Calculated properties

We ran r2SCAN+rVV10 on a T-phase (P4mm) PbTiO3 (001) layer between two grounded Pt (001) contacts (25 cation planes thick, ending in PbO, fcc Pt strained to fit the film, abrupt single-domain model, planes counted from the interface that the polarization points away from) (remark: not checked against measurements) and found that its mean cation Bader charge in cation plane 13 is 1.43 e, its mean cation Bader charge in cation plane 14 is 2.29 e, its mean cation Bader charge in cation plane 15 is 1.43 e, its mean cation Bader charge in cation plane 16 is 2.29 e, its mean cation Bader charge in cation plane 17 is 1.43 e and its mean cation Bader charge in cation plane 18 is 2.29 e.
We ran r2SCAN+rVV10 on a top In atom (originally bonded to 6 F) carrying 1 PMe3 on InF3(01-12) (1.17 nm² cell) and found that its Bader charge of the In atom is 2.00 e, its total Bader charge of the ligands is 0.42 e, its outward displacement of the In atom is 0.15 Å, its length of the In atom's shortest bond to the surface is 2.06 Å and its number of the In atom's remaining bonds to the surface is 5.
When gaseous GaMe2Br⁻ (doublet, anion of: bromodimethylgallium) is calculated with ωB97X-D3(BJ), the Ga-C distance (center to ligand) is 2.023 Å, the Ga-Br distance is 2.487 Å, the Br-Ga-C angle is 104 degrees and the C-Ga-C angle is 114 degrees.
When scission of surface-bound MoO(C6H6) into surface-bound MoO and C6H6 on Mo(110) is calculated with RPBE//rev-vdW-DF2 (remark: this method puts whole depositions too far uphill), the reaction energy (each species adsorbed separately) is 0.16 eV.
When a Zr atom (bonded to 4 Cl, and to 2 O of the surface) of intact adsorbed ZrCl4 on bare amorphous InGaZnO4 substrate (coverage 0.86 × 10¹⁴ cm⁻²) is calculated with HSE06 ΔSCF on r2SCAN+rVV10 geometries (remark: its lab check passed, but had no case like this; one small patch, and a learned potential made the glass; its calibration, in a metal, may not carry over; less sure for a transition metal in a compound), the core-level Zr 3d5/2 binding energy (from the vacuum level of the adsorbate-free surface, calibrated to one measured line) is 188.45 eV.
We ran RPBE//rev-vdW-DF2 on CH2CHCCH_ads on ruthenium (10-15) (remark: the same calculation in rev-vdW-DF2 missed its lab check on binding energies) and found that its harmonic free energy of adsorption at 10 Pa (200 °C) is -1.39 eV, its harmonic free energy of adsorption at 10 Pa (300 °C) is -1.09 eV and its harmonic free energy of adsorption at 10 Pa (400 °C) is -0.79 eV.
When AlMe3 adsorbed on bare amorphous Al2O3 (molecularly adsorbed at 0.90 per nm²) is calculated with rev-vdW-DF2//r2SCAN+rVV10 (remark: not checked against measurements; one small patch, and a learned potential made the glass; counts from the monomer, though the vapour can be largely dimers; at best metastable, as a reacted form is lower in r2SCAN+rVV10), the adsorption energy (negative if bound) is -2.33 eV.
We ran PBEsol (partly with r2SCAN force constants) + T-matrix and Boltzmann transport on the point defect Tl_Si in diamond cubic Si [#227] (charge state -1, free-carrier scattering neglected) (remark: the same calculation in r2SCAN missed its lab check on dopants that give free carriers) and found that its lattice thermal conductivity at 300 K (1e17 defects/cm³) is 129 W/(m K), its lattice thermal conductivity at 300 K (1e18 defects/cm³) is 120 W/(m K), its lattice thermal conductivity at 300 K (1e19 defects/cm³) is 96.9 W/(m K) and its lattice thermal conductivity at 300 K (1e20 defects/cm³) is 50.1 W/(m K).
When the reaction Si-O + NH3 → Si-NH2 + H-O of one molecule with one Si-O bond in vitreous SiO2 (breaking one 1.63 Å bond, chosen for its low saddle-point energy, between an attacked Si with 4 O ligands and a leaving O linking 2 Si at an angle of 143°) is calculated with transition-state theory on r2SCAN+rVV10 (remark: not checked against measurements; a learned potential made the glass; other bonds change too; may be several orders of magnitude too high; includes the molecule's move from another atom, where it may react more easily; no tunnelling or back reaction), the log10 of the rate constant in s⁻¹ (once the molecule is beside the bond, 25 °C) is -2.6.
We ran transition-state theory on optB88-vdW//r2SCAN+rVV10 on the reaction Ru(tmm)(CO)3 → Ru(tmm)(CO)2* + CO (Ru(tmm)(CO)3 = tricarbonyl(trimethylenemethane)ruthenium) at a full inhibitor layer of (dimethylamino)trimethylsilane (bound by SiMe3(NMe2) + H* → SiC3H9* + C2H7N; 2.0 per nm²) on β-Si3N4(0001) with surface group densities of 6.0 nm⁻² (OH) and 6.0 nm⁻² (NH) (at a gas pressure of 10 Pa, in a 1.50 nm² simulation cell) (remark: not checked against measurements; a higher saddle may lie on the way; an unconfirmed saddle; the slab has a lower form; with estimated vibrations) and found that its Arrhenius activation energy of the reaction from the adsorbed state (250 °C) is 2.92 eV, its log10 of the rate constant of the reaction from the adsorbed state in s⁻¹ (250 °C) is -14.6, its log10 of the reverse rate constant in s⁻¹ (250 °C) is 8.9 and its log10 of the reaction probability per collision (250 °C) is -27.9.
We ran PBEsol ΔSCF on r2SCAN+rVV10 geometries on a Si atom (bonded to 3 H and N, and to 2 O of the surface) of intact adsorbed trisilylamine on surface-hydroxylated m-HfO2(-111) (2.3 OH_t and 2.3 OH_br per nm²) (coverage 0.76 × 10¹⁴ cm⁻²) (remark: not checked against measurements) and found that its core-level Si 2p3/2 binding-energy shift (relative to Si bonded to 3 H and N in gaseous SiH3(NSi2H6)) is -1.34 eV.
We ran r2SCAN+SOC + Boltzmann transport with a constant mean free path on ScCd7 [#63] (r²SCAN geometry, a < c < b setting) (remark: not checked against measurements) and found that its transverse orbital magnetoresistance Δρ/ρ (averaged over three axes, with field times mean free path at 100 T nm) is 4.4 %, its transverse orbital magnetoresistance Δρ/ρ (averaged over three axes, with field times mean free path at 1000 T nm) is 91 %, its longitudinal orbital magnetoresistance Δρ/ρ (averaged over three axes, with field times mean free path at 100 T nm) is 2.1 % and its longitudinal orbital magnetoresistance Δρ/ρ (averaged over three axes, with field times mean free path at 1000 T nm) is 32 %.
We ran r2SCAN on a dangling bond of N3≡Si• type near the Si3N4 interface with both polar faces of Al0.25Ga0.75N (5.1 Å into the amorphous Si3N4 from interface 2, the N face, (000-1), of Al0.25Ga0.75N against Si3N4, total charge 0, reaction: Si• + HF → Si-F + H) (remark: one path at one site in one model; not checked against measurements) and found that its energy of the final state relative to the neutral dangling bond alone and HF in the gas is -0.66 eV and its reaction energy from separated reactants to separated products is -0.68 eV.
When a bilayer of α-In2Se3 (fourfold side down) on α-In2Se3 (fourfold side up) in AcBbA AbBcA stacking (in-plane lattice strained +1% along both axes, site letters run upward, cations lowercase and anions uppercase) is calculated with r2SCAN+rVV10 (remark: not checked against measurements; a layer's own planes slip at some shifts, so it may keep its form only by symmetry), the energy relative to AcBbA BcCaB stacking is 95.70 meV per unit cell and the interlayer spacing between the facing atomic planes is 3.931 Å.
We ran LAK on r2SCAN geometries on a Zn atom (bonded to 4 O at 1.90 to 1.99 Å) in amorphous indium gallium zinc oxide with an atomic ratio of In:Ga:Zn = 5:1:6 (defect-free, melt-quenched sample 2) (remark: such values missed their lab check; a learned potential made the glass) and found that its quadrupole coupling C_Q of ⁶⁷Zn is -14.6 MHz.
We ran ωB97M-V//ωB97X-D3(BJ) on gaseous PtO(OH) (name: hydroxooxoplatinum) (remark: spin-contaminated) and found that its Pt 6s share of the orbital emptied by vertical ionization is 42 %, its Pt 5d share of the orbital emptied by vertical ionization is 38 %, its O 2p share of the orbital emptied by vertical ionization is 18 % and its root-mean-square radius of the orbital emptied by vertical ionization is 1.4 Å.
We ran PBE0-D3(BJ)//ωB97X-D3(BJ) on gaseous In(AsH3) (name: (arsine)indium) (remark: not checked against measurements) and found that its vertical ionization energy is 5.35 eV, its adiabatic ionization energy is 5.27 eV, its vertical electron affinity is 0.39 eV, its adiabatic electron affinity is 0.51 eV and its anion vertical detachment energy is 0.50 eV.
We ran LAK on r2SCAN geometries on β-Ga2O3 (C2/m) with substitutional W_Ga at a concentration of 1.6×10²¹ cm⁻³ (4.17% of Ga sites) (ordered array of neutral impurities, 6 nearest-neighbor O, pure host's r2SCAN lattice, local symmetry C_s, spin-orbit coupling neglected) (remark: not checked against measurements; dopant states pin the Fermi level, so the carrier count is an estimate) and found that its mean energy of the minority-spin W d level in the conduction band (above the valence band edge) is 6.55 eV, its bottom of the minority-spin W d level in the conduction band (above the valence band edge) is 6.16 eV, its top of the minority-spin W d level in the conduction band (above the valence band edge) is 7.01 eV, its filling of the minority-spin W d level in the conduction band is 0.0 % and its share on W of the minority-spin W d level in the conduction band is 53 %.
When a Cl atom (in Cl3Hf; bonded to Hf; accepting an H bond from O) of the adsorbed product of the step O-H* + HfCl4 → O-HfCl3* + HCl on Y2O3(111) (bixbyite, hydroxylated, bridging OH: 3.1 nm⁻²) (coverage 0.52 × 10¹⁴ cm⁻²) is calculated with HSE06 ΔSCF on r2SCAN+rVV10 geometries (remark: its lab check passed, but had no case like this; the product may have lower forms), the core-level Cl 2p3/2 binding energy (from the vacuum level of the adsorbate-free surface, calibrated to one measured line) is 203.02 eV.
We ran transition-state theory on ωB97M-V//PBE0-D3(BJ) on the gas-phase reaction SiH3(NHMe) → SiH2 + MeNH2 (remark: not checked against measurements) and found that its log10 of the high-pressure rate constant in s⁻¹ (200 °C) is -19.1, its log10 of the high-pressure rate constant in s⁻¹ (300 °C) is -13.4 and its log10 of the high-pressure rate constant in s⁻¹ (400 °C) is -9.5.
We ran harmonic transition-state theory on rev-vdW-DF2 on the reaction cyclo[C(CHCH2)CHCHCHCH]* + O* → cyclo[C(CHCH)CHCHCHCH]* + OH* on Rh(211) (remark: this method missed its lab check on barriers) and found that its log10 of the forward rate constant in s⁻¹ (200 °C, per site at unit coverages) is 2.2, its log10 of the forward rate constant in s⁻¹ (300 °C, per site at unit coverages) is 4.0, its log10 of the forward rate constant in s⁻¹ (400 °C, per site at unit coverages) is 5.3 and its log10 of the backward rate constant in s⁻¹ (300 °C, per site at unit coverages) is 5.1.
We ran r2SCAN+rVV10//rev-vdW-DF2 on Ni2In-type Zr2Al and found that its energy of formation is -0.4 eV per atom.
When the reaction HfCl4 → HfCl3* + Cl* at a full inhibitor layer of 1-octanethiol (bound by OctSH → C8H17S* + ½ H2; 6.1 per nm²) on bare copper(111) (in-plane cell area 1.48 nm²) is calculated with optB88-vdW//r2SCAN+rVV10 (remark: not checked against measurements; from a constrained structure, not a true saddle; the inhibitors move aside, over an unknown barrier), the transition-state energy (relative to the separated reactants) is 3.28 eV, the activation barrier (from the adsorbed state) is 3.74 eV and the shift of the transition-state energy by the inhibitor (inhibited less uninhibited surface, each at its best site) is 3.99 eV.
We ran r2SCAN ΔSCF on r2SCAN+rVV10 geometries on a surface Ni atom (bonded to 6 Al and 4 Ni, and to Mo of the adsorbate; 0.3 Å below the adsorbate-free surface's top heavy atom) beside intact adsorbed MoCl5 on clean NiAl(110) surface (coverage 1.08 × 10¹⁴ cm⁻²) (remark: its lab check passed, but had no case like this; may be in another magnetic state) and found that its core-level Ni 2p3/2 binding energy (from the Fermi level, calibrated to one measured line) is 852.15 eV, its core-level Ni 2p3/2 binding-energy shift (relative to the substrate's own line) is -0.73 eV, its initial-state part of the Ni 2p3/2 shift (relative to the substrate's own line) is 0.07 eV and its final-state (screening) part of the Ni 2p3/2 shift (relative to the substrate's own line) is -0.80 eV.